Computed values

r2SCAN meta-GGA gives CsRb<sub>2</sub>TaSe<sub>4</sub> (I-42m) a mean electron mass of 0.88 electron masses.

HSE06 hybrid DFT predicts that InBiSe<sub>2</sub> (R3m) has a computed smallest direct gap of 0.814 eV.

r2SCAN meta-GGA predicts that RhSn<sub>2</sub> (Fm-3m) (remark: without LO-TO splitting) has a top optical phonon of 161 cm⁻¹.

r2SCAN meta-GGA predicts that Cd<sub>5</sub>ZnSeS<sub>3</sub>Te<sub>2</sub> (Cm) has a lowest optical phonon at the zone centre (negative if imaginary) of 32.90 cm⁻¹.

MACE-MPA-0 (machine-learned potential) predicts that CuInSb (P4/nmm) has an elastic constant C44 of 10.81 GPa, a Poisson's ratio (Hill average) of 0.402, a longitudinal speed of sound in a polycrystal of 3.151 km/s, a transverse speed of sound in a polycrystal of 1.278 km/s and an elastic Debye temperature of 151.0 K.

TASK predicts that CsNaMoCl<sub>6</sub> (P312) (+1.2% (0001) biaxial strain) (remark: doubtful: the run may have ended in a false, metastable or unconverged electronic or spin state) has a computed band gap of 0.00 eV.

rVV10 predicts that HfWMo₂S₈ (C2) has an energy of formation of -1.00 eV per atom.

mBEEF gives AgAlTe<sub>2</sub> (P-4m2) an energy of formation of -0.46 eV per atom.